Computed values

rock salt GaN with Yb on 25% of the cation sites, stress-free, one quasi-random Ga36Yb12N48 cell by r2SCAN+rVV10 => average Bader charge per Ga atom 1.67 e, average Bader charge per Yb atom 1.98 e, average Bader charge per N atom -1.74 e
ZrO2 with the monoclinic P21/c structure, Ga acceptors on 6.25% of the cation sublattice, O-site vacancies (1.56%) providing charge compensation, film constrained in plane to the (001) net of the polar phase, biaxially strained by -3%, own lowest-energy orientation, alloy modeled by one Zr30Ga2O63 SQS by r2SCAN+rVV10 => average Bader charge per Ga atom 2.00 e, average Bader charge per Zr atom 2.67 e, average Bader charge per O atom -1.34 e